Within r2SCAN ΔSCF on r2SCAN+rVV10 geometries, a surface Ta atom (bonded to 5 N, and to 2 C of the adsorbate; 0.6 Å below the adsorbate-free surface's top heavy atom) beside intact adsorbed MgCp2 on clean, distorted cubic TaN(100) surface (coverage 0.65 per nm²) (remark: its lab check passed, but had no case like this; the thin slab distorts; the surface is metastable, as it has a lower form; partly dissociated, with a bond stretched by over 18%; the slab is probably too thin, so it may be 0.4 eV off; its calibration, in a metal, may not carry over) is found to have a core-level Ta 4f7/2 binding energy (from the Fermi level, calibrated to one measured line) of 23.94 eV. A surface Ta atom (bonded to H and 10 Ta, and to F of the adsorbate; level with the adsorbate-free surface's top heavy atom) beside reacted HF (split into F (on Ta) and H (on Ta)) on uncovered (110) face of tantalum (coverage 0.81 per nm²) was studied in RPBE ΔSCF on r2SCAN+rVV10 geometries (remark: its lab check passed, but had no case like this; other products may be lower), where its core-level Ta 4f7/2 binding energy (from the Fermi level, calibrated to one measured line) equals 22.19 eV and its core-level Ta 4f7/2 binding-energy shift (relative to the substrate's own line) equals 0.62 eV.